Computed values

1. non-crystalline In–Ga–Zn oxide with [In]:[Ga]:[Zn] = 1:1:2, Zn atom (bonded to 4 O; 2.77 Å from the defect) at interstitial H (charge +1; as a hydroxyl; nearest metals Ga at 2.4 Å, Zn at 2.5 Å, Zn at 2.6 Å, Zn at 2.8 Å and Ga at 2.9 Å): HSE06 on r2SCAN geometries (remark: such values missed their lab check; a learned potential made the glass) ⁶⁷Zn C_Q 11.7 MHz
2. non-crystalline In–Ga–Zn oxide with [In]:[Ga]:[Zn] = 4:2:3, Zn atom (bonded to 4 O at 1.92 to 2.18 Å), quenched sample no. 1, free of defects: LAK on r2SCAN geometries (remark: such values missed their lab check; a learned potential made the glass) ⁶⁷Zn C_Q -24.9 MHz
3. InGaZnO4 (amorphous, low density, 4.75 g/cm³), Zn atom (bonded to 4 O at 1.97 to 2.03 Å), quenched sample no. 4, free of defects: r2SCAN with semicore states (remark: such values missed their lab check; a learned potential made the glass; the sign means little, as η is near 1) ⁶⁷Zn C_Q 19.4 MHz
4. amorphous InZnO_x (In/Zn = 1/3), Zn atom (bonded to 4 O; 2.26 Å from the defect) at interstitial H (charge -1; as a hydroxyl; nearest metals Zn at 2.2 Å, Zn at 2.3 Å, In at 2.5 Å, In at 2.6 Å and In at 2.6 Å): LAK on r2SCAN geometries (remark: such values missed their lab check; a learned potential made the glass; it may ionize in a larger cell; metals trap two of the electrons, and in HSE06 such forms are almost never as stable as charge +1; includes a lasting rearrangement of the glass) ⁶⁷Zn C_Q 9.8 MHz
5. amorphous In-Ga-Zn oxide (In:Ga:Zn = 1:1:4), Zn atom (bonded to 3 O and 1 H; to 4 O without the defect; 1.77 Å from the defect) at an O vacancy holding one H (charge +1; as H on metal; the missing O was bonded to 1 In, 1 Ga and 2 Zn; nearest metals Ga at 1.9 Å, Zn at 2.0 Å, In at 2.5 Å, Zn at 2.6 Å and Zn at 3.3 Å): r2SCAN (remark: such values missed their lab check; a learned potential made the glass) ⁶⁷Zn C_Q 19.3 MHz, η_Q 0.21
6. amorphous InZnO_x (In/Zn = 1/5), Zn atom (bonded to 5 O; to 4 O without the defect; 1.73 Å from the defect) at an O vacancy (charge +2; the missing O was bonded to 4 Zn; nearest metals Zn at 1.7 Å, Zn at 2.1 Å, Zn at 2.9 Å, Zn at 2.9 Å and Zn at 3.0 Å): LAK on r2SCAN geometries (remark: such values missed their lab check; a learned potential made the glass) ⁶⁷Zn C_Q 9.3 MHz
7. amorphous In-Ga-Zn oxide (In:Ga:Zn = 2:1:2), Zn atom (bonded to 4 O; 3.46 Å from the defect) at interstitial H (charge -1; as H on metal; nearest metals Zn at 1.6 Å, In at 2.0 Å, Zn at 2.8 Å, Zn at 3.5 Å and Zn at 3.6 Å): r2SCAN (remark: such values missed their lab check; a learned potential made the glass; usually not the lowest form at this charge) ⁶⁷Zn C_Q 19.5 MHz, η_Q 0.74
8. amorphous GaZnO_x (Ga/Zn = 1/1), Zn atom (bonded to 4 O; 3.34 Å from the defect) at interstitial H (charge -1; as H on metal; nearest metals Ga at 1.6 Å, Zn at 2.4 Å, Ga at 3.0 Å, Ga at 3.2 Å and Zn at 3.3 Å): HSE06 on r2SCAN geometries (remark: such values missed their lab check; a learned potential made the glass; usually not the lowest form at this charge) ⁶⁷Zn C_Q 22.5 MHz
9. amorphous Ga-Zn oxide (Ga:Zn = 5:1), Zn atom (bonded to 4 O at 1.88 to 2.11 Å), defect-free, quenched sample 2: r2SCAN with semicore states (remark: such values missed their lab check; a learned potential made the glass) ⁶⁷Zn C_Q 41.8 MHz
10. non-crystalline In–Ga–Zn oxide with [In]:[Ga]:[Zn] = 2:2:1, Zn atom (bonded to 4 O; 2.58 Å from the defect) at interstitial H (charge +1; as a hydroxyl; nearest metals Ga at 2.4 Å, Zn at 2.6 Å, In at 2.7 Å, Ga at 2.8 Å and In at 2.9 Å): LAK on r2SCAN geometries (remark: such values missed their lab check; a learned potential made the glass) ⁶⁷Zn C_Q -35.5 MHz
11. non-crystalline In–Ga–Zn oxide with [In]:[Ga]:[Zn] = 3:1:2, Zn atom (bonded to 5 O; to 4 O without the defect; 3.43 Å from the defect) at an O vacancy holding one H (charge +1; as H on metal; the missing O was bonded to 1 In, 1 Ga and 2 Zn; nearest metals Ga at 1.7 Å, In at 2.2 Å, Zn at 2.9 Å, Zn at 3.0 Å and Zn at 3.0 Å): LAK on r2SCAN geometries (remark: such values missed their lab check; a learned potential made the glass; includes a lasting rearrangement of the glass) ⁶⁷Zn C_Q -23.0 MHz
12. amorphous Ga-Zn oxide (Ga:Zn = 2:1), Zn atom (bonded to 4 O; 2.79 Å from the defect) at an O vacancy holding two H (charge 0; as two H on metals; the missing O was bonded to 3 Ga; nearest metals Ga at 1.9 Å, Ga at 2.0 Å, Ga at 2.4 Å, Ga at 3.3 Å and Ga at 3.4 Å): LAK on r2SCAN geometries (remark: such values missed their lab check; a learned potential made the glass) ⁶⁷Zn C_Q -13.9 MHz
13. amorphous InZnO_x (In/Zn = 1/1), Zn atom (bonded to 4 O; 3.34 Å from the defect) at an O vacancy holding one H (charge +1; as H on metal; the missing O was bonded to 4 In; nearest metals In at 2.1 Å, In at 2.2 Å, In at 2.2 Å, In at 2.4 Å and Zn at 3.5 Å): HSE06 on r2SCAN geometries (remark: such values missed their lab check; a learned potential made the glass) ⁶⁷Zn C_Q 24.7 MHz
14. amorphous In-Ga-Zn oxide (In:Ga:Zn = 1:3:6), Zn atom (bonded to 4 O; 2.79 Å from the defect) at interstitial H (charge -1; as H on metal; nearest metals Zn at 1.6 Å, Ga at 2.4 Å, Zn at 2.8 Å, Zn at 2.9 Å and Zn at 3.0 Å): r2SCAN (remark: such values missed their lab check; a learned potential made the glass; usually not the lowest form at this charge) ⁶⁷Zn C_Q 27.4 MHz, η_Q 0.87
15. amorphous GaZnO_x (Ga/Zn = 1/5), Zn atom (bonded to 3 O at 1.85 to 1.91 Å), quenched sample no. 1, free of defects: r2SCAN with semicore states (remark: such values missed their lab check; a learned potential made the glass) ⁶⁷Zn C_Q 56.9 MHz
16. non-crystalline In–Ga–Zn oxide with [In]:[Ga]:[Zn] = 1:4:1, Zn atom (bonded to 4 O at 1.91 to 2.04 Å), quenched sample no. 2, free of defects: r2SCAN (remark: such values missed their lab check; a learned potential made the glass) ⁶⁷Zn C_Q 25.2 MHz, η_Q 0.87
17. non-crystalline In–Ga–Zn oxide with [In]:[Ga]:[Zn] = 1:3:2, Zn atom (bonded to 4 O; 3.13 Å from the defect) at interstitial H (charge -1; as a hydroxyl; nearest metals Ga at 2.4 Å, Ga at 2.4 Å, In at 2.6 Å, In at 2.6 Å and Ga at 3.0 Å): HSE06 on r2SCAN geometries (remark: such values missed their lab check; a learned potential made the glass; it may ionize in a larger cell; metals trap two of the electrons, and in HSE06 such forms are almost never as stable as charge +1) ⁶⁷Zn C_Q -31.1 MHz